DFT results

formula  symmetry  case  functional  remark  result
trigonal Sc2AuGaTe5  P3m1  V_Te[0] (site 3 of 5), 36-atom simulation cell  DFT-PBE  -  density of states within about 0.4 eV of the Fermi energy 0.322 states/eV per atom
rhombohedral CoNiSi2As2  R3m  V_As[0] (next to 3 Co, 1 Ni and 6 Si), supercell size: 24 atoms, reference: pure elements  DFT-PBE  -  formation energy 1.11 eV
monoclinic ordered Sc0.6Al0.4N  C2/m  -  DFT (r2SCAN)  -  lattice parameter along the a axis 10.19 Å; cell parameter along the b axis 3.080 Å; cell parameter along the c axis 7.529 Å
trigonal MoReSn2S8  P3m1  V_S[0] (site 1 of 8), 36-atom simulation cell  PBE+D3(BJ)  -  density of states within about 0.4 eV of the Fermi energy 0.329 states/eV per atom
orthorhombic WSiGe  Cmmm  -  DFT (r2SCAN)  -  density of states within about 0.2 eV of the Fermi energy 0.115 states/eV per atom
trigonal GeSiCSn  P3m1  N_C, dopant: N, 11.1%  r²SCAN+rVV10  -  density of states within about 0.4 eV of the Fermi energy 0.105 states/eV per atom
hexagonal ordered InSe0.5S0.5  P-6m2  Se_i[0], biaxially strained by +0.8% in the (0001) plane, cell of 32 atoms  HSE06@PBE  -  theoretical largest gap near EF 1.097 eV; theoretical energy gap between occupied and unoccupied states 1.097 eV
Ni2Cu3  C2/m  -  DFT (r2SCAN)  doubtful  density of states within about 0.2 eV of the Fermi energy 0.712 states/eV per atom
hexagonal YCo3B2  P6/mmm  -  WC  -  density of states within about 0.4 eV of the Fermi energy 0.606 states/eV per atom
rhombohedral TiHfCN  R3m  V_N[0], supercell size: 28 atoms, reference: pure elements  PET-OMAD-S (machine-learned potential)  -  formation energy 3.49 eV
hexagonal ScAuGe(11-20)  P63mc  t_film = 4.3 Å  DFT-PBEsol  doubtful: the cells may differ in a second way, such as a distortion that only some of them made, so their differences needn't come from the stated change  work function Φ 4.35 eV
Mg2CdZnTe2O2  Pm  -  SevenNet-0 (machine-learned potential)  doubtful: it relaxed to a cell whose proportions differ from the given one's by over 8%  average volume per atom 21.8 Å³/atom
tetragonal palladium difluoride(001)  -  t_film = 5.2 Å  DFT-PBE  -  surface energy σ 0.58 J/m2
ZrV2CN2  P3m1  (11-20) surface, 9.1 Å film  DFT-PBE  -  density of states within about 0.2 eV of the Fermi energy 0.540 states/eV per atom
rhombohedral Zn3S2Se(11-20)  R3m  t_film = 5.8 Å  DFT (LDA)  -  EA 3.29 eV
TaWS4  P-6m2  -  PBE+D3(BJ)  -  C33 70.72 GPa; C44 14.61 GPa